First-principles data

When a free-standing (011) film of 6 cation layers cut from polar orthorhombic (Pca21) Hf0.5Zr0.5O2 (polar axis c, Hf and Zr in alternate planes, with 1 × (F⁻ added on the positive face and O replaced by F on the negative face) per 37 Å² cell) is calculated with PBEsol on r²SCAN+rVV10 geometries (remark: not checked against measurements), the surface energy (mean of both faces, relative to the crystal and free HF and H2O at 0 K) is 0.9 J/m2, the energy relative to the bulk monoclinic (P21/c) phase and free HF and H2O at 0 K is 410.5 meV per cation, the energy of the crystal that it was cut from relative to the bulk monoclinic (P21/c) phase is 55.2 meV per cation, the energy change from the bare film (per pair of charges put on the faces, taking up HF and giving off H2O, negative if favorable) is -3.928 eV and the vacuum level at the polarization's positive face minus that at its negative face is 1.77 eV. When an unsupported (010) nanosheet comprising 6 cationic layers of orthorhombic Pca21-ZrO₂ (polar axis ∥ c, biaxial strain ε = +1.5%, uncapped) is calculated with one-shot HSE06 on r²SCAN+rVV10 orbitals and geometries (remark: not checked against measurements; it may have no barrier to the lower form; only metastable), the surface energy (mean of both faces, relative to the equally strained crystal) is 1.7 J/m2 and the energy relative to the bulk monoclinic (P21/c) phase without strain is 563.5 meV per cation.